{"formula": "melt-quenched amorphous Sb31Ge11In10Te48", "xc": "r²SCAN with HSE06's shift", "remark": "a learned potential made the glass", "refractive index at 1550 nm": 5.129}
{"formula": "melt-quenched amorphous As28Ge21Sb21Se30", "xc": "r²SCAN with HSE06's shift", "remark": "a learned potential made the glass", "refractive index at 1550 nm": 4.189}
{"formula": "melt-quenched amorphous La0.39Sc0.34Hf0.27O0.654N0.654", "xc": "r²SCAN+rVV10", "remark": "a learned potential made the glass", "density [g/cm³]": 6.525, "Young's modulus [GPa]": 111, "mean coordination of the cations": 5.65, "mean bond length [Å]": 2.298, "formation energy [eV/atom]": -2.66}
{"formula": "melt-quenched amorphous 55In2O3-23.3ZnO-21.7MgO (mol%)", "xc": "r²SCAN+rVV10", "remark": "a learned potential made the glass", "density [g/cm³]": 6.353, "Young's modulus [GPa]": 108, "mean coordination of the cations": 5.23, "mean bond length [Å]": 2.121, "formation energy [eV/atom]": -1.87}
{"formula": "melt-quenched amorphous Y2O3", "xc": "r²SCAN+rVV10", "remark": "a learned potential made the glass", "density [g/cm³]": 5.079, "Young's modulus [GPa]": 111, "mean coordination of the cations": 6.09, "mean bond length [Å]": 2.282, "formation energy [eV/atom]": -3.80}
{"formula": "melt-quenched amorphous 85.1HfO2-12.3TiO2-2.6La2O3 (mol%)", "xc": "DFT (r2SCAN)", "remark": "a learned potential made the glass", "static dielectric constant": 20.0}
{"formula": "melt-quenched amorphous 43.9Ta2O5-30.2HfO2-25.9SiO2 (mol%)", "xc": "DFT (r2SCAN)", "remark": "a learned potential made the glass", "static dielectric constant": 14.0}
{"formula": "melt-quenched amorphous 65.3Ta2O5-34.7SrO (mol%)", "xc": "DFT (r2SCAN)", "remark": "a learned potential made the glass", "static dielectric constant": 17.0}